First-principles data

PBE0-D3(BJ)//ωB97X-D3(BJ) gives the gas-phase dissociative ionization e⁻ + RuMeF2 → RuMeF⁺ + F + 2 e⁻ (remark: not checked against measurements) a 0 K thermochemical limit for the reaction of 13.03 eV.
GGA-PBEsol gives Ca₂Ag₇ (Cmcm) (geometry optimized at the r²SCAN level, axis convention b < a < c) an areal ballistic conductance for transport normal to the (111) plane of 0.430 ×10¹⁵ S/m².
HSE06 on r2SCAN geometries gives an O atom (bonded to 2 In and 2 Zn at 1.96 to 2.23 Å) in amorphous In-Ga-Zn-O (In:Ga:Zn = 3:1:2) (pristine structure from quench run 3) (remark: such values missed their lab check; a learned potential made the glass) a ¹⁷O quadrupolar coupling constant C_Q of -2.05 MHz.
RPBE ΔSCF on r2SCAN+rVV10 geometries predicts that a C atom (in CH3; bonded to 3 H, and to 3 Ru of the surface; one of 2 alike) of reacted GaMe3 (split into CH3Ga (on Ru) and 2 × CH3 (on Ru)) on clean Ru(0001) surface (surface coverage 0.99 nm⁻²) (remark: its lab check passed, but had no case like this; other products may be lower) has a C 1s BE (vs. E_F, one-point calibration to experiment) of 284.22 eV.
harmonic transition-state theory on optB88-vdW//rev-vdW-DF2 predicts that the decomposition of surface-bound CF₂O to surface-bound CF₂ and oxygen adatom on W(110) (remark: the same calculation in rev-vdW-DF2 missed its lab check on barriers) has a log10(k_f/s⁻¹) at 200 °C of 12.7, a log10(k_f/s⁻¹) at 300 °C of 12.8, a log10(k_f/s⁻¹) at 400 °C of 12.8, a log10 of the site-normalized backward rate constant in s⁻¹ at unit coverages, 300 °C of 1.6 and a log₁₀ of the surface reaction probability per collision from the gas phase at 300 °C of 0.0.
r²SCAN gives Al+Ta co-substituted ZrO₂ with the tetragonal P42/nmc structure (cation-site fractions: 6.25% Al, 6.25% Ta) (ε_xx = ε_yy = +2% referred to the polar phase's (001) plane, this phase's own lowest-energy orientation, one SQS realization, Zr₂₈Al₂Ta₂O₆₄) (remark: not checked against measurements; the tetragonal cell is distorted, and is tetragonal only on average) a mean optical dielectric constant of 4.84.
r2SCAN molecular dynamics gives one impact of a neutral 6.8 eV Xe atom on bare Pt(111) (incident at 30° from the normal, on a line that passes 1.91 Å from Pt at the top and 0.58 Å from Pt at the top, slab at 0 K, depths below the host's highest atom, negative above it) (remark: one trajectory, not a mean) a projectile's kinetic energy 1.3 fs into the simulation of 6.86 eV, a projectile's kinetic energy 24 fs into the simulation of 6.91 eV, a projectile's kinetic energy 44.4 fs into the simulation of 6.91 eV, a projectile's kinetic energy 64.9 fs into the simulation of 6.59 eV, a projectile's kinetic energy 86.6 fs into the simulation of 5.05 eV and a projectile's kinetic energy 119.7 fs into the simulation of 1.50 eV.
r2SCAN with spin–orbit coupling predicts that lutetium dodecaboride (Fm-3m) (crystal structure from r2SCAN) has a ρ₀λ figure of merit in the constant-mean-free-path approximation of 18.4 ×10⁻¹⁶ Ω m².
transition-state theory on optB88-vdW//r2SCAN+rVV10 (no better than guessing on published processes) predicts that the initial uptake of HfCl4 after the inhibitor acetylacetone (enol) (100 Pa; a layer with a one-molecule gap in each cell wherever it stays) on bare Co(0001) surface relative to amorphous SiO₂ with 4.1 OH nm⁻² (precursor partial pressure 10 Pa) (remark: r2SCAN+rVV10 missed its lab check on sticking probabilities; first steps on ideal surfaces, not a film's selectivity; one patch of a glass that a learned potential made; the slab has a lower form; this approach missed its lab check on selectivity; uptake on Co(0001) may be too high) has a log10 of the ratio of the uptake rate on Co(0001) to that on SiO₂ at 150 °C of 0.0, a log10 of the ratio of the uptake rate on Co(0001) to that on SiO₂ at 250 °C of 0.0 and a log10 of the ratio of the uptake rate on Co(0001) to that on SiO₂ at 350 °C of -0.7.
PBE0-D4//rev-vdW-DF2 predicts that the sublimation Ti2(C3H9NSi)2(C5H4Me)2Cl2(s) → Ti2(C3H9NSi)2(C5H4Me)2Cl2(g) (C3H9NSi has SMILES C[Si](C)(C)[N-2]) (4 formula units per primitive cell of the P-421c molecular crystal) (remark: the same calculation in rev-vdW-DF2 missed its lab check on differences between like compounds) has a static-lattice sublimation energy of 126.4 kJ mol⁻¹, a ΔH_sub(298 K) estimated as ΔE_static − 2RT of 121.4 kJ mol⁻¹ and a change in D4 dispersion energy on sublimation (static, gas minus crystal) of 135.4 kJ mol⁻¹.
harmonic transition-state theory on rev-vdW-DF2 gives the reaction HI* + O* → OH* + I* on Al-terminated Al3Ta(110) (remark: this method missed its lab check on barriers; the path may rise further; only an estimate, as no saddle converged) a lg(k_f/s⁻¹) at 200 °C, site-normalised, unit coverages of 13.0, a lg(k_f/s⁻¹) at 300 °C, site-normalised, unit coverages of 13.1, a lg(k_f/s⁻¹) at 400 °C, site-normalised, unit coverages of 13.1 and a log10 of the site-normalized backward rate constant in s⁻¹ at unit coverages, 300 °C of 2.8.
PBE0-D3(BJ)/SMD//B3LYP-D4 with 12 explicit outer waters gives the acid dissociation [VOF₂(H₂O)₃]⁺ ⇌ [VOF₂(OH)(H₂O)₂] + H⁺ in water (remark: the same calculation in ωB97M-V/SMD missed its lab check; the method's mean absolute error on like measurements is 2.2 log units; a species may have a lower form) a pK_a at 25 °C of 0.4.